r²SCAN on r²SCAN+rVV10 geometries gives intact adsorbed C2H4 on bare β-Si$_3$N$_4$ (0001) surface (coverage 0.67 per nm²) (remark: the surface is metastable, as it has a lower form) a change in the vacuum energy level from the adsorbate-free to the adsorbate-covered surface of -0.32 eV. r²SCAN on r²SCAN+rVV10 geometries predicts that intact adsorbed SiH2(NHtBu)2 on surface-hydroxylated m-ZrO$_2$($\bar{1}$11) (4.5 OH_br/nm²) (coverage 0.75 per nm²) (remark: a bond of the surface opens) has a change in the vacuum energy level from the adsorbate-free to the adsorbate-covered surface of -0.31 eV. r²SCAN on r²SCAN+rVV10 geometries gives the adsorbed product of the step N-H* + Zr(NMe2)4 → N-Zr(NMe2)3* + HNMe2 on α-cristobalite-type SiO$_2$(101) with a surface NH$_2$ concentration of 4.9 × 10¹⁸ m⁻² (coverage 0.61 per nm²) (remark: one of several forms of this termination; the surface is metastable, as it has a lower form; the product may have lower forms) a change in the vacuum energy level from the adsorbate-free to the adsorbate-covered surface of 0.34 eV. r²SCAN on r²SCAN+rVV10 geometries predicts that intact adsorbed EtOH on amorphous HfO$_2$ with 6.7 F atoms/nm² (coverage 0.84 per nm²) (remark: one small patch, and a learned potential made the glass; the surface is metastable, as it has a lower form; a bond of the surface opens) has a change in the vacuum energy level from the adsorbate-free to the adsorbate-covered surface of -0.60 eV. r²SCAN on r²SCAN+rVV10 geometries predicts that the adsorbed product of the step O-H* + AlMe3 → O-AlMe2* + CH4 on Ge(100)-(2×1), with one OH and one H on each dimer, and every OH on the same side of the row (coverage 0.78 per nm²) (remark: the product may have lower forms) has a change in the vacuum energy level from the adsorbate-free to the adsorbate-covered surface of 0.34 eV. r²SCAN on r²SCAN+rVV10 geometries gives reacted hexafluorobutadiene (split into C4F5 (on Si) and F (on Si)) on fluorine-passivated Si(100)-2×1 surface with a single F on every dimer atom (coverage 0.85 per nm²) (remark: other products may be lower) a change in the vacuum energy level from the adsorbate-free to the adsorbate-covered surface of -0.37 eV. r²SCAN on r²SCAN+rVV10 geometries predicts that intact adsorbed Hf(NMe2)4 on p(2×2) asymmetric-dimer phase of clean Si$_{0.5}$Ge$_{0.5}$(100) (coverage 0.82 per nm²) (remark: one random arrangement of the alloy; a bond of the surface opens) has a change in the vacuum energy level from the adsorbate-free to the adsorbate-covered surface of -1.31 eV. r²SCAN on r²SCAN+rVV10 geometries predicts that the adsorbed product of the step SiCl3* → SiCl2* + Cl* (earlier: Si2Cl6 dissociates at its bond to SiCl3; SiCl3 = trichlorosilyl) on ZnO(10$\bar{1}$0) (wurtzite, clean surface) (coverage 0.75 per nm²) (remark: the product may have lower forms) has a change in the vacuum energy level from the adsorbate-free to the adsorbate-covered surface of 0.53 eV. r²SCAN on r²SCAN+rVV10 geometries gives the adsorbed product of the step OH* + MeOH → OMe* + H2O on surface-hydroxylated anatase TiO$_2$(001) (4.7 OH_t/nm²) (coverage 0.78 per nm²) (remark: the real surface's full reconstruction is left out; the product may have lower forms) a change in the vacuum energy level from the adsorbate-free to the adsorbate-covered surface of -0.13 eV.